At the PET-OMAD-S (machine-learned potential) level, FNSr2 (R-3m) shows a bulk modulus of 54 GPa. At the DFT-PBEsol level, CHf3N3Zr (Pmm2) shows a bulk modulus of 271 GPa. At the DFT-PBEsol level, InLiPdTi (F-43m) shows a bulk modulus of 118 GPa. At the DFT-HSE06 level, CaIn2OS3 (Cm) shows a bulk modulus of 60 GPa. According to DFT-PBEsol, CoRh7 (Fm-3m) (remark: not the ground state) has a bulk modulus of 277 GPa. According to SevenNet-l3i5+D3(BJ) (machine-learned potential), Ga4In2PSb5 (P3m1) has a bulk modulus of 42 GPa. According to PET-OMAD-S (machine-learned potential), LaGa3 (Pmmn) has a bulk modulus of 74 GPa. At the DFT-PBEsol level, C5V2W3 (P-6m2) shows a bulk modulus of 360 GPa. According to DFT-PBEsol, ScZr3Al2 (P-4m2) has a bulk modulus of 93 GPa. At the DFT-PBEsol level, PbS4SnZn2 (P2/m) shows a bulk modulus of 76 GPa. According to DFT-HSE06, As2Sc3 (R-3m) has a bulk modulus of 71 GPa. At the PET-OMat-S (machine-learned potential) level, PtAl4Si (R-3m) shows a bulk modulus of 95 GPa. According to DFT-PBEsol, CuP2Sc6 (P-62m) has a bulk modulus of 90 GPa. At the DFT-PBEsol level, In2NbRh4Ta3 (Amm2) shows a bulk modulus of 174 GPa. At the DFT-PBEsol level, Cr5V3 (P4/mmm) shows a bulk modulus of 249 GPa. At the DFT-PBEsol level, HfSeTe (F-43m) shows a bulk modulus of 36 GPa.